{"formula": "c-silicon", "case": "N interstitial neighboring Bi on a lattice site, defect charge +2, Cs point symmetry", "xc": "RPBE at r²SCAN's lattice", "mean distance from N to 2 Si neighbours (for the defect's N, 64-site cell, one k-point) [Å]": 1.732}
{"formula": "alpha-quartz silica", "sg": "P3_221", "case": "F interstitial neighboring a N dopant on an O site, defect charge -1, C1 point symmetry", "xc": "PBEsol at r²SCAN's lattice", "mean distance from N to 2 Si neighbours (for the defect's N) [Å]": 1.715, "bond length F-Si (at the defect) [Å]": 1.753}
{"formula": "sinoite (disilicon dinitride oxide)", "case": "O on the N site neighboring N on the O site, defect charge 0, C1 point symmetry", "xc": "HSE06 at r²SCAN's lattice", "mean distance from N to 2 Si neighbours (for the defect's N) [Å]": 1.607, "mean distance from O to 2 Si neighbours (for the defect's O) [Å]": 1.732}